DFT results

Within rev-vdW-DF2, splitting of chemisorbed SiHOH into adsorbed SiOH and a hydrogen adatom on Si-terminated Mo5Si3(110) (remark: the barrier may be too low, as DFT didn't follow the whole path) is found to have a Si-H bond length in the transition state (breaking bond) of 1.90 Å, an imaginary frequency of the transition state (magnitude, rigid slab) of 224 cm^-1, a net Bader charge of the adsorbate at the transition state of -0.19 e and a ZPVE correction to the forward barrier height of -0.07 eV.
splitting of chemisorbed SiHI3 into adsorbed SiI3 and a hydrogen adatom on Si-terminated WSi2(112) with the tetragonal structure was studied in rev-vdW-DF2 (remark: further bonds break past the saddle), where its Si-H bond length in the transition state (breaking bond) equals 1.62 Å, its imaginary frequency of the transition state (magnitude, rigid slab) equals 207 cm^-1, its net Bader charge of the adsorbate at the transition state equals -0.19 e and its ZPVE correction to the forward barrier height equals -0.10 eV.
the elementary reaction SiH4* → SiH3* + H* on the Si-terminated (111) surface of C54-phase TiSi2 at a preadsorbed Cl coverage of 7.3 nm⁻² (lateral cell area: 1.36 nm²) was studied in rev-vdW-DF2 (remark: the layer has a lower arrangement that the search missed; the surface itself rearranges; counts from the reactant's rearranged layer; the top may be too high, as its layer is in a higher form than the reactant's; may include a further rebuilding of the surface), where its Si-H bond length in the transition state (breaking bond) equals 2.24 Å, its imaginary frequency of the transition state (magnitude, rigid slab) equals 438 cm^-1, its net Bader charge of the adsorbate at the transition state equals -0.59 e and its ZPVE correction to the forward barrier height equals -0.03 eV.
Within rev-vdW-DF2, the reaction SiH3I* → SiH2I* + H* on Ni/Si-terminated NiSi(111) (remark: DFT didn't follow the whole path) is found to have a Si-H bond length in the transition state (breaking bond) of 2.35 Å, an imaginary frequency of the transition state (magnitude, rigid slab) of 596 cm^-1, a net Bader charge of the adsorbate at the transition state of -0.40 e and a ZPVE correction to the forward barrier height of -0.08 eV.
Within rev-vdW-DF2, *SiH2N(C(CH3)(NCH3))(CH3) → *SiHN(C(CH3)(NCH3))(CH3) + *H on δ-Ni2Si(100) (Ni-term., b < a < c) is found to have a Si-H bond length in the transition state (breaking bond) of 2.33 Å, an imaginary frequency of the transition state (magnitude, rigid slab) of 463 cm^-1, a net Bader charge of the adsorbate at the transition state of -0.12 e and a ZPVE correction to the forward barrier height of -0.08 eV.
Within rev-vdW-DF2, the decomposition of Si3H8* into SiH3SiH2SiH2* and H* over the Mo/Si-terminated (110) facet of MoSi2 in its tetragonal phase (remark: it probably has a faster way to split) is found to have a Si-H bond length in the transition state (breaking bond) of 3.58 Å, an imaginary frequency of the transition state (magnitude, rigid slab) of 470 cm^-1, a net Bader charge of the adsorbate at the transition state of -1.15 e and a ZPVE correction to the forward barrier height of -0.04 eV.
the decomposition of surface-bound SiHF to surface-bound SiF and hydrogen adatom on Mo(321) was studied in rev-vdW-DF2, where its Si-H bond length in the transition state (breaking bond) equals 1.95 Å, its imaginary frequency of the transition state (magnitude, rigid slab) equals 375 cm^-1, its net Bader charge of the adsorbate at the transition state equals -0.59 e and its ZPVE correction to the forward barrier height equals -0.05 eV.
SiH(CH3)3* → Si(CH3)3* + H* on Ru(0001) precovered with 11.8 Si/nm² (lateral cell area: 1.02 nm²) was studied in rev-vdW-DF2 (remark: the surface itself rearranges; counts from the reactant's rearranged layer), where its Si-H bond length in the transition state (breaking bond) equals 1.68 Å, its imaginary frequency of the transition state (magnitude, rigid slab) equals 138 cm^-1, its net Bader charge of the adsorbate at the transition state equals -0.11 e and its ZPVE correction to the forward barrier height equals -0.05 eV.